{"compound": "GaN₄PZn₂", "space_group": "I-4", "system": "(100) facet, 11.1 Å thick film", "method": "HSE06", "remark": "doubtful: it includes the strain energy of another functional's geometry", "surface energy [J/m^2]": 2.89}
{"compound": "Sn5Se5S", "space_group": "C2/m", "method": "WC", "near-Fermi-level density of states (DOS, window half-width ≈ 0.4 eV) [states/eV per atom]": 0.422}
{"compound": "ClMo₆S₁₅Zr₂", "space_group": "P1", "method": "r2SCAN", "near-Fermi-level density of states (DOS, window half-width ≈ 0.4 eV) [states/eV per atom]": 0.237}
{"compound": "Al₅NbNi₄", "space_group": "P4/mmm", "method": "r2SCAN", "volume [Å³ per atom]": 12.7}